Simulation summary

Within the Boltzmann equation for a metal (r2SCAN, scaled by Ziman's formula, with PBEsol's spin-orbit correction), WMoAlB₂ in Cmcm (spin-orbit: if heavy) is found to have an electron-phonon resistivity at 77 K in the Ziman approximation of 1.20 μΩ-cm.

Li₂BeGeS₄ in I4̄ (temperature: 300) was studied in DFT (r2SCAN), where its κL,c(300 K) from DFT (r2SCAN) + phonon BTE equals 17.02 W m-1 K-1.

Within r2SCAN+rVV10, La₂RhCN₂ in Immm is found to have a calculated Eg of 0.00 eV.

Within DFT (r2SCAN), BaSiO3 in P-1 is found to have a B0 of 66 GPa.

Within DFT (r2SCAN), 4H-SiC in P6₃mc is found to have a hydrostatic piezoelectric strain constant of 0.1 pC/N, a minimum principal converse piezoelectric coefficient d with the field along the polar axis of -0.1 pC/N, a highest piezoelectric charge constant in shear of 0.2 pC/N and a max. thickness-shear k² of 0.0 %.

Within DFT (r2SCAN), ScTa₂C₃ in Immm is found to have a shear elastic modulus of 217 GPa and a Young's modulus of 519 GPa.

Within r2SCAN+D4, MoO₂ in P6₃/mmc is found to have a shear elastic modulus of 58 GPa and a Young's modulus of 148 GPa.

NaNbSiO₅ in Pnma was studied in DFT (r2SCAN), where its shear elastic modulus equals 62 GPa and its Young's modulus equals 156 GPa.

Ca₂InAl₂Si₃O₁₂F in P2₁/m was studied in DFT (r2SCAN), where its calculated smallest direct gap equals 5.00 eV.

Cs3Bi in Fm-3m (temperature: 300, bands: hse06, carriers: electrons, doping: 19) was studied in AMSET without the carriers' screening of phonons (r2SCAN's bands fitted to HSE06's, with spin-orbit coupling), where its AMSET thermopower at n = 10¹⁹ cm⁻³ and T = 300 K equals -96 μV K⁻¹, its peak n-type thermoelectric power factor S²σ at 300 K from AMSET equals 1.3 μW/(cm K²), its peak n-type thermoelectric power factor S²σ at 300 K along the most favorable axis, from AMSET equals 1.3 μW/(cm K²), its AMSET peak σS² along the most favourable axis divided by σS² along the least favourable axis at equal n-type doping and 300 K equals 1.0 and its zT_max (n-type, 300 K, assumed κ_lat) equals 0.04.

MgZnS₂ in I4̄2d (temperature: 300, mass of: Zn, mass: 24.3) was studied in Boltzmann equation in the hybrid HSE06, with Zn's mass set to 24.3, where its off-diagonal share of the phonon thermal conductivity at 300 K in an HSE06 BTE calculation with the mass of one atomic species changed equals 1.50 %, its 4ph share of the total scattering rate of heat-carrying phonons at 300 K (HSE06 phonon BTE, mass substitution on one element) equals 12.5 %, its Λ50% of κL accumulation (300 K, BTE, HSE06, one element's mass changed) equals 91.4 nm, its HSE06 phonon BTE thermal conductivity in the a direction at 300 K with a modified mass for one atomic species equals 31.43 W m-1 K-1, its lattice thermal conductivity along the b axis at 300 K from the Boltzmann transport equation in HSE06 with the atomic mass of one element changed equals 31.43 W m-1 K-1 and its HSE06 phonon thermal conductivity in the c direction at 300 K from the Boltzmann transport equation with the mass of one atomic species changed equals 32.48 W m-1 K-1.

CuIn₅S₈ in F4̄3m (temperature: 300) was studied in Boltzmann equation in PET-MAD, on a structure that the potential relaxed and DFT didn't, where its ratio of coherences' conductivity κC to total lattice thermal conductivity at 300 K (Boltzmann equation, machine-learned force field) equals 8.63 %, its proportion of heat-carrying phonon scattering due to 4-phonon interactions at 300 K (Peierls-Boltzmann equation, machine-learning force field) equals 9.1 %, its Λ50 at 300 K (phonon BTE, MLIP) equals 49.7 nm, its lattice thermal conductivity along the a axis at 300 K from the Boltzmann transport equation with a machine learning interatomic potential equals 3.19 W m-1 K-1, its phononic thermal conductivity κph parallel to the crystallographic b axis at 300 K from the BTE with a machine learning potential (MLP) equals 3.19 W m-1 K-1 and its κL,c(300 K) from MLIP + phonon BTE equals 3.19 W m-1 K-1.

Within DFT (r2SCAN), K₂Ba₄Sn₇Sb₂O₂₄ in P1̄ is found to have a B0 of 86 GPa.

Within r2SCAN+rVV10, LiMgIn₃P₄ in I222 is found to have a B0 of 65 GPa.

Zn₅Ga₂₀O₂N₂₂ in Imm2 was studied in DFT (r2SCAN), where its shear elastic modulus equals 39 GPa and its Young's modulus equals 107 GPa.

Within optB86b-vdW, BiZn(OH)Te₂·5H₂O in Cm is found to have a cell volume per atom of 13.9 Å3/atom.